DFT results

Task: estimate the r2SCAN+rVV10 result for a neutral Mn-on-Ti antisite in TiMnCoSn (F-43m) (32-atom cell) (remark: doubtful: the cells may be in different spin or electronic states, so their differences needn't come from the stated change).
Answer: cell spin magnetic moment 23 Bohr magnetons

Q: What does HSE06 give for Te_Sb in trigonal In₂Al₂As₃Sb (P3m1) (1 of 4 replaced) (remark: doubtful)?
A: The substitutional energy is 0.5 eV.

Q: What does HSEsol give for trigonal Ni₃Ga₂Al (P3̄m1)?
A: The computed energy gap is 0.0 eV.

Q: What does LDA give for neutral Hf_Cu in cubic MgHfCuZn (F4̄3m) (periodic cell with 32 atoms)?
A: The DOS near EF (about ±0.4 eV) is 0.459 states/eV per atom.

Q: What does SCAN+rVV10 give for YbCu4Al8 (Immm)?
A: The DOS near EF (about ±0.4 eV) is 0.223 states/eV per atom.

Task: estimate the HSE06 result for the tetragonal Sr₂Ca₂Mg (100) surface (I4/mmm) (4.2 Å thick).
Answer: computed energy gap 0.0 eV

Task: estimate the HSE06 result for Cd_Al in monoclinic Ag₃Al (C2/m) (1 of 8 replaced).
Answer: DOS near EF (about ±0.4 eV) 0.242 states/eV per atom

Q: What does r2SCAN+rVV10 give for the (100) surface of Ta6CrRu (I4/mmm) (11.2 Å film)?
A: The DOS near EF (about ±0.2 eV) is 0.883 states/eV per atom.